Simulation summary

When the (110) facet of CuAl (P4/mmm) (t_film = 6.2 Å) is calculated with revPBE, the N(E) within ~0.2 eV of E_F is 0.417 states/eV per atom.
When the (101̄0) facet of KMgSb (P6₃mc) (t_film = 8.3 Å) is calculated with PBE+D3(BJ) (remark: doubtful: it includes the strain energy of another functional's geometry), the surface formation energy is 0.44 J/m^2.
When Ni₂TiAl (Fm3̄m) is calculated with DFT-PBE, the N(E) within ~0.4 eV of E_F is 0.768 states/eV per atom.
When a film with its surfaces parallel to the (110) planes of K₂SiF₆ (thickness ≈ 12 Å, Br substituted for the outermost F) is calculated with DFT-r2SCAN, the conduction band minimum below the vacuum level is 2.03 eV.
We ran DFT-HSE06 on W2Mo2S3Te5 (Pm) and found that its computed largest energy gap near the Fermi level is 0.512 eV and its computed energy gap between occupied and unoccupied states is 0.512 eV.
We ran DFT-r2SCAN on a neutral vacant O site in rocksalt EuO (32-atom simulation cell) and found that its net μ_spin per cell is 113 μB and its largest single-site spin moment (m_max) is 6.632 μB.
We ran DFT-PBE on a neutral vacant N site in MoN (P6₃/mmc) (Mo-rich limit, 32-atom supercell) and found that its formation energy E_f is 0.40 eV.
When a neutral vacant Al site in zincblende AlSb (Al-rich limit, 32-atom supercell) is calculated with r2SCAN+D4 (remark: doubtful: it includes the strain energy of another functional's geometry), the formation energy E_f is 3.15 eV.